Calculated properties

K2VCoAs2 (space group P-4m2, #115) was studied in r²SCAN, where its net moment equals 0.11 μB/atom.
Within r²SCAN, CaCu2O4 (space group Cmmm, #65) is found to have a net moment of 0.00 μB/atom.
KBa2CrTe5 (space group Amm2, #38) was studied in r2SCAN+rVV10 (remark: the magnetic order is undecided), where its net moment equals 0.00 μB/atom.
Within r2SCAN+rVV10, Gd2PBr2 (space group P-3m1, #164) is found to have a net moment of 0.00 μB/atom.
Mg4P2Te (space group R-3m) was studied in HSE06, where its net moment equals 0.00 μB/atom.
Within PBE, Ca3BrCl2F3 (space group C2/m, #12) is found to have a net moment of 0.00 μB/atom.
Gd2Ir3Ga (space group R-3m, #166) was studied in r²SCAN, where its net moment equals 2.37 μB/atom.
MnScZrF9 (space group P3m1, #156) was studied in PBEsol, where its net moment equals 0.00 μB/atom.
Mg2NiSi (space group P63/mmc) was studied in PBEsol, where its net moment equals 0.00 μB/atom.
CaMg4O5 (space group C2/m, #12) was studied in r²SCAN, where its net moment equals 0.00 μB/atom.
Gd2Pd2Pb (space group P4/mbm, #127) was studied in PBE, where its net moment equals 0.00 μB/atom.
Within r2SCAN+rVV10, Cs3LuBr6 (space group P21/c, #14) is found to have a net moment of 0.00 μB/atom.
Within r²SCAN, GdCd3 (space group P63/mmc) is found to have a net moment of 0.00 μB/atom.
Within r2SCAN+rVV10, Li2CaSnS4 (space group I-42m) is found to have a net moment of 0.00 μB/atom.
Within HSE06, TlScSe2 (space group R-3m, #166) is found to have a net moment of 0.00 μB/atom.
Within r²SCAN, CrMnRuAl (space group F-43m, #216) is found to have a net moment of 0.01 μB/atom.
La2Cu2Cd (space group P4/mbm, #127) was studied in r²SCAN, where its net moment equals 0.00 μB/atom.
Within r2SCAN+rVV10, Bi(OH)F2 (space group P1) is found to have a net moment of 0.00 μB/atom.
Li7O2N (space group R3m) was studied in HSE06, where its net moment equals 0.00 μB/atom.
Within r2SCAN+rVV10, TlSnSbSe3 (space group P63, #173) is found to have a net moment of 0.00 μB/atom.
Within r²SCAN, CsPbSb (space group Imm2, #44) is found to have a net moment of 0.00 μB/atom.
Within r²SCAN, Na6MnO4 (space group P63mc, #186) is found to have a net moment of 0.00 μB/atom.
Within r²SCAN, BaNi3As3 (space group Pm-3n, #223) is found to have a net moment of 0.00 μB/atom.
Within PBE, Zr5B4Cl (space group P3m1) is found to have a net moment of 0.00 μB/atom.